DFT results

[rev-vdW-DF2] amorphous SiO₂ with 4.1 OH/nm², band of the Si-O stretch of OH bonded to Si (mixed with the motion of the slab's own bonds; bend of OH bonded to Si; 6 modes per cell) at the reacting site before the step O-H* + O-MoCl4* → (O)2MoCl3* + HCl (earlier: MoCl5 binds at O-H and loses Cl as HCl), 1.5 nm² cell (remark: not checked against measurements; one small patch, and a learned potential made the glass): IR intensity per cell with the field normal to the surface = 470 km/mol
[rev-vdW-DF2] otherwise hydrogen-terminated Si(110) surface, band of the Si-H stretch of SiH bonded to two Cl and Si (one mode per cell) at the reacting site after the step SiHCl3(g) → SiHCl2* + Cl* (at two bonded surface atoms (bare Si and bare Si)), 1.3 nm² cell (remark: not checked against measurements; the product may have lower forms): IR intensity per cell with the field normal to the surface = 0.0 km/mol